DFT (PBEsol) run on SnGeSi6O16 (C2), -2% biaxial strain in the (010) plane (remark: doubtful) finished: hole mass (harmonic mean over directions) = 3.187 m_e
vdW-DF-cx run on WSeTe (P-6m2), +3% biaxial strain in the (0001) plane (remark: doubtful: the gap is so narrow that the bands may be inverted) finished: hole mass (harmonic mean over directions) = 0.722 m_e
PBE+D3 run on Ca2OF2 (Cmmm) (remark: doubtful) finished: hole mass (harmonic mean over directions) = 2.697 m_e
DFT (PBEsol) run on Be3ZnS2Se2 (R3m) finished: hole mass (harmonic mean over directions) = 0.426 m_e
PW91 run on Zn2SSe (P3m1) finished: hole mass (harmonic mean over directions) = 0.345 m_e
DFT (PBEsol) run on Ta2O5 (tantalum pentoxide) (Cm), +2.25% shear deformation between [001] and [010] finished: hole mass (harmonic mean over directions) = 2.116 m_e, energy relative to the unstrained cell = 1.218 meV/atom, shear stress = 1.391 GPa
rev-vdW-DF2 run on Sn3S2Se (C2/m), uniaxial ε_[001] = +2%, ε⊥ = 0 finished: hole mass (harmonic mean over directions) = 0.137 m_e, energy relative to the unstrained cell = 2.365 meV/atom, uniaxial stress, positive in tension = 1.564 GPa
SCAN run on MgAl2SnO6 (R32), at 4 GPa finished: hole mass (harmonic mean over directions) = 0.743 m_e
r2SCAN meta-GGA run on Pb3GeSe4 (P4/mmm) finished: hole mass (harmonic mean over directions) = 0.119 m_e
MS2 run on SnSSe, atomically thin sheet, +0.75% in-plane uniaxial strain perpendicular to the shortest lattice vector finished: hole mass (harmonic mean over directions) = 0.401 m_e
vdW-DF2 run on Ga4TeSeS2 (P3m1), +1.6% biaxial strain in the (0001) plane, other dimensions held (remark: doubtful: the gap is so narrow that the bands may be inverted) finished: hole mass (harmonic mean over directions) = 0.243 m_e
DFT (PBE) run on MgZnSn2O6 (R3) finished: hole mass (harmonic mean over directions) = 2.204 m_e
PBE+D3(BJ) run on Al2TeSe (R3m) finished: hole mass (harmonic mean over directions) = 0.327 m_e, shear modulus (Hill average) = 17.05 GPa, Young's modulus (Hill average) = 42.58 GPa, elastic constant C11 = 80.86 GPa, elastic constant C12 = 20.97 GPa
GFN1-xTB (tight binding) run on B6N5Sb (P-62m) (remark: doubtful: the gap is so narrow that the bands may be inverted) finished: hole mass (harmonic mean over directions) = 0.147 m_e
DFT (PBE) run on TiGeO4 (F-43m), in the unit cell of SiGeO4 (remark: doubtful) finished: hole mass (harmonic mean over directions) = 2.274 m_e
PBE+D3(BJ) run on W4Se5Te3 (P3m1) finished: hole mass (harmonic mean over directions) = 1.149 m_e
mBJ run on PbSi2C3 (P6_3mc), (11-20) in-plane biaxial strain of -3% finished: hole mass (harmonic mean over directions) = 0.558 m_e
DFT (PBE) run on Cs2NaInCl6 (cesium sodium indium chloride) (Fm-3m), (001) in-plane biaxial strain of +0.8% (remark: doubtful) finished: hole mass (harmonic mean over directions) = 1.681 m_e
r2SCAN meta-GGA run on Cd4ZnHgTe6 (Pm) finished: hole mass (harmonic mean over directions) = 0.173 m_e
DFT (PBEsol) run on brookite TiO2 (Pbca), +1% biaxial strain in the (001) plane finished: hole mass (harmonic mean over directions) = 1.495 m_e; vs observed: unstrained TiO2 (anatase, I41/amd): hole mass = 0.8 m_e
DFT (PBE) run on HfZr3O8 (P-4m2), (001) in-plane biaxial strain of -4.5% (remark: doubtful) finished: hole mass (harmonic mean over directions) = 1.181 m_e
DFT (PBE) run on ZrHf2N4 (Pm) (remark: doubtful) finished: hole mass (harmonic mean over directions) = 2.623 m_e
r2SCAN meta-GGA run on CsCu2Cl3 (Cmcm), under biaxial strain of +4.5% in the (001) plane, other dimensions fixed (remark: doubtful) finished: hole mass (harmonic mean over directions) = 5.048 m_e
r2SCAN meta-GGA run on Sr2TiZrO6 (P4/mmm), in the unit cell of Ca2TiZrO6 (remark: doubtful) finished: hole mass (harmonic mean over directions) = 1.286 m_e